{"formula": "the gas-phase reaction SiCl4(py) → SiCl4 + pyridine", "case": "py: pyridine", "xc": "ωB97M(2)//PBE0-D3(BJ)", "remark": "not checked against measurements; a ligand is only loosely held", "ΔH_diss(298 K) of the bond [kJ mol⁻¹]": 12.6}
{"formula": "P21/c-phase Hf0.5Zr0.5O2 with 3.12% of cation sites La, 3.12% of cation sites Sc and 1.56% of O sites vacant to compensate charge", "case": "zero stress, one Hf15Zr15LaScO63 special quasirandom structure (SQS)", "xc": "DFT (LDA)", "remark": "not checked against measurements", "ΔE relative to the polar Pca2_1 phase [meV per formula unit]": -28.6}
{"formula": "gas-phase dissociative electron attachment e⁻ + GeHMe3 → GeHMe2 + CH3⁻", "xc": "ωB97M-V//ωB97X-D3(BJ)", "remark": "not checked against measurements", "thermodynamic energy threshold E_thr at 0 K [eV]": 3.34}
{"formula": "nickel disilicide", "case": "close-packed B-type step (triangular microfacet) on the (111) surface, fluorite structure, unreconstructed, terrace ending in a whole Si-Ni-Si layer, one layer high, from the vicinal (110) surface with terraces 4.4 Å wide, third lowest-energy edge termination in PBEsol at midway chemical potentials, whose least coordinated atom is Si with 3 neighbours, with 1 more Si atom per period than the crystal and its terraces would have", "xc": "DFT-PBEsol", "drop in ledge energy per repeat length on geometry optimization [meV]": 256, "excess broken bonds over the flat terrace per repeat unit of the step edge (bond length ≤ 2.80 Å)": 5.33, "periodicity L along the step direction [Å]": 3.81, "h_step [Å]": 3.11}
{"formula": "amorphous Ga-Zn oxide (Ga:Zn = 1:1)", "case": "Ga atom (bonded to 4 O at 1.81 to 1.87 Å), defect-free, quenched sample 2", "xc": "DFT (r2SCAN)", "remark": "such values missed their lab check; a learned potential made the glass", "⁷¹Ga quadrupole coupling C_Q (eQV_zz/h) [MHz]": 22.2, "EFG asymmetry parameter η": 0.30}
{"formula": "reaction cyclo[CH(Si)CHCHCHCH]* → (Cp)* + Si* on Si-terminated C49-TiSi2(021) (axes a < c < b)", "xc": "RPBE//rev-vdW-DF2", "barrier height from the adsorbed reactant to the transition state [eV]": 0.84}
{"formula": "aqueous half-reaction [Ru(OH)5(H2O)]⁻ + H⁺ + e⁻ ⇌ [Ru(OH)4(H2O)2]⁻", "xc": "ωB97M-V/SMD//B3LYP-D4 with 12 explicit outer waters", "remark": "the method's mean absolute error on like measurements is 0.19 V", "E°_red (vs. SHE) [V]": 0.81}
{"formula": "decomposition step of surface-bound cyclic C(CH2CH3)CH2CH2CH2CHCH to cyclic C(CH2CH3)CH2CH2CHCHCH plus adsorbed H on Ru(0001)", "xc": "RPBE//rev-vdW-DF2", "barrier height from the adsorbed reactant to the transition state [eV]": 0.46}
{"formula": "reaction of [Ru(H2O)6]²⁺ with NH3 in water to give [Ru(NH3)(H2O)5]²⁺ and H2O", "xc": "LC-ωPBE-D3(BJ)/SMD//B3LYP-D4 with no outer waters", "remark": "the same calculation in ωB97M-V/SMD missed its lab check; the method's mean absolute error on like measurements is 8.8 log units", "common logarithm of the equilibrium binding constant at 25 °C": 10.8}
{"formula": "amorphous SiO2 surface with an OH density of 4.1 nm⁻²", "case": "dicarbonyl(methylcyclopentadienyl)(nitrosyl)molybdenum adsorbed, A = 1.45 nm² per cell", "xc": "transition-state theory on HSE06-D3(BJ)//r²SCAN+rVV10", "remark": "not checked against measurements; one patch of a glass that a learned potential made; the slab has a lower form", "Arrhenius activation energy E_a,des for desorption of the intact molecule, T = 250 °C [eV]": 1.22, "log10 k_des (k_des in s⁻¹) for desorption of the intact molecule at 150 °C": 4.7, "log10 k_des (k_des in s⁻¹) for desorption of the intact molecule at 250 °C": 7.5, "log10 k_des (k_des in s⁻¹) for desorption of the intact molecule at 350 °C": 9.4, "log10 k_des (k_des in s⁻¹) for desorption of the intact molecule at 450 °C": 10.7}
{"formula": "RhCl(PF3)* fragmentation step giving RhCl* + PF3* on an Rh(211) slab", "xc": "RPBE//rev-vdW-DF2", "barrier height from the adsorbed reactant to the transition state [eV]": 0.46}
{"formula": "cristobalite-like GeSe2", "sg": "I-42d", "case": "P on Se's site", "xc": "DD-RSH-CAM", "remark": "this method missed its lab check", "donor level (0/+) above E_v [eV]": 0.74, "donor level (0/+) below E_c [eV]": 2.13, "acceptor level (−/0) above E_v [eV]": 1.38, "acceptor level (−/0) below E_c [eV]": 1.49}
{"formula": "diffusion of the Si vacancy along the (110) twin boundary in MnP-type NiSi", "xc": "DFT-PBEsol", "remark": "not checked against measurements", "migration barrier along [001] [eV]": 0.61, "migration barrier along [1-10] [eV]": 0.61, "lowest-direction migration energy relative to bulk [eV]": -0.34, "migration barrier in the easiest direction minus the bulk's, plus the segregation energy [eV]": -1.02}
{"formula": "the gas-phase dissociation SiH2FBr → SiHFBr + H", "xc": "B2GP-PLYP-D3(BJ)//ωB97X-D3(BJ)", "remark": "not checked against measurements", "0 K bond dissociation energy [eV]": 3.85}
{"formula": "polar orthorhombic (Pca21) HfO2 with Mg on 3.12% of the cation sites and compensating vacancies on 1.56% of the O sites", "case": "(111) film at +2% biaxial strain, one quasi-random Hf31MgO63 cell", "xc": "r²SCAN+rVV10", "mean Bader charge on Mg atoms [e]": 1.77, "mean Bader charge on Hf atoms [e]": 2.73, "mean Bader charge on O atoms [e]": -1.37}
{"formula": "NiAl (CsCl structure) Σ3 (111)[1-10] STGB containing S substituted for Ni", "case": "segregant areal density 3.52 nm^-2", "xc": "r²SCAN + Landauer transport", "remark": "this method missed its lab check on pure metals' clean boundaries; the solute changed the boundary's structure; may not be converged", "excess specific resistance relative to the clean boundary [fΩ m²]": 0.702, "RA [fΩ m²]": 1.40, "mean electron reflectance [%]": 60.2, "Landauer G/A [×10¹⁵ S/m²]": 0.4298}